| Formula | Space group | System | Functional | Remark | Strain energy Es [meV atom⁻¹] |
|---|---|---|---|---|---|
| ordered Ni2In1.5Al1.5 | P2/m, #10 | +2.4% uniaxial deformation along [100], cell otherwise fixed | PBE | doubtful | 5.265 |